1. rhombohedral Zn2KBO3Br2 in R32, As incorporated on the O sublattice, 1 in 12: r²SCAN+D3(BJ) (remark: doubtful: it includes the strain energy of another functional's geometry) ΔE_sub 5.92 eV
2. Bi5SbSe2Te7 in P1, P substituting for Se (next to 6 Bi), 1 in 4: LDA (remark: doubtful: it includes the strain energy of another functional's geometry) ΔE_sub 1.49 eV
3. triclinic AlGa6As4Sb3 in P1, P incorporated on the As sublattice (site 2 of 4), 1 in 8: PBEsol ΔE_sub -0.07 eV
4. orthorhombic CoIr3 in Imm2, Mn incorporated on the Co sublattice, 1 in 9: PET-OMat-S (machine-learned potential) ΔE_sub -0.69 eV